Computed values

A V<sub>N</sub><sup>×</sup> center (site 2 of 5) in Ga<sub>6</sub>N<sub>5</sub>P (space group Cm) (24-atom cell, from the pure elements) was studied in DFT (r2SCAN), where its ΔE<sub>f</sub> equals 3.2 eV.

Within DFT (r2SCAN), a V<sub>Au</sub><sup>×</sup> center in half-Heusler YAuSn (space group F-43m) (24-atom cell, from the pure elements) is found to have a ΔE<sub>f</sub> of 1.8 eV.

A neutral S vacancy (site 4 of 4) in CsSb2S4 (space group P-1) (28-atom cell, from the pure elements) was studied in MACE-MPA-0 (machine-learned potential), where its ΔE<sub>f</sub> equals 1.3 eV.

A neutral Al vacancy (site 2 of 3) in Al3GaO6 (space group Cm) (30-atom cell, from the pure elements) was studied in MACE-MPA-0 (machine-learned potential), where its ΔE<sub>f</sub> equals 12.4 eV.